formula; space group; system; functional; result; measured
Cs3Hg2SnBi; P21/m; -; r2SCAN; "density 5.74 g/cm³; energy above competing phases 66 meV/atom; cohesive energy 1.57 eV/atom"; -
Al3MnY2; R-3m; -; r2SCAN; "density 4.32 g/cm³; energy above competing phases -26 meV/atom; cohesive energy 4.21 eV/atom; states at Fermi level 0.52 per eV per atom"; -
B4CoTa3; P-6m2; -; r2SCAN; "density 12.12 g/cm³; energy above competing phases 250 meV/atom; cohesive energy 7.18 eV/atom; states at Fermi level 0.26 per eV per atom"; -
Pd3S6Sb2; R-3m; no spin; vdW-DF3-opt2; density 4.28 g/cm³; -
Ga2TaTe5; P-1; -; r2SCAN+rVV10; "density 6.29 g/cm³; energy above competing phases 36 meV/atom; cohesive energy 3.73 eV/atom; states at Fermi level 0.14 per eV per atom"; -
NiS5TiY; Pbam; -; r2SCAN+rVV10; "density 3.85 g/cm³; energy above competing phases 127 meV/atom; cohesive energy 5.05 eV/atom; states at Fermi level 0.21 per eV per atom"; -
Cr2Gd4MgMnO12; P-1; -; r2SCAN+U; density 7.47 g/cm³; -
AsLa4Sb3; Pm-3m; -; r2SCAN+rVV10; "density 6.16 g/cm³; energy above competing phases 36 meV/atom; cohesive energy 5.11 eV/atom; states at Fermi level 0.05 per eV per atom"; -
SiSn2Ti5; I4/mcm; -; r2SCAN; "density 6.01 g/cm³; energy above competing phases -23 meV/atom; cohesive energy 4.88 eV/atom; states at Fermi level 0.66 per eV per atom"; -
Be3FeH4; P-43m; -; PBEsol; "density 2.02 g/cm³; energy above competing phases 129 meV/atom"; -
Si13Ta37; Cmm2; no spin; r2SCAN+rVV10; "density 14.24 g/cm³; cohesive energy 7.86 eV/atom; states at Fermi level 0.58 per eV per atom"; -
HfSbSe6Ti; C2/m; -; r2SCAN+rVV10; "density 6.06 g/cm³; energy above competing phases 51 meV/atom; cohesive energy 4.38 eV/atom"; -
Cs3Fe12NaO20; Fm-3; -; r2SCAN+U; "density 3.96 g/cm³; energy above competing phases 102 meV/atom"; -
O4SnTa; Pnna; -; r2SCAN+rVV10; "density 7.96 g/cm³; energy above competing phases 24 meV/atom; cohesive energy 6.43 eV/atom"; -
SeSn; R3m; no spin; r2SCAN+rVV10; "density 6.07 g/cm³; cohesive energy 3.52 eV/atom"; SeSn (Pnma): density 6.18 g/cm³ (theoretical (fully dense) density), cohesive energy 619 kJ/mol, or 3.21 eV per atom (heats of formation)
AgSeTl; P4/nmm; -; r2SCAN; "density 8.37 g/cm³; energy above competing phases -11 meV/atom; cohesive energy 2.81 eV/atom"; AgSeTl (TiNiSi type, Pnma): density 8.93 g/cm³ (X-ray diffraction)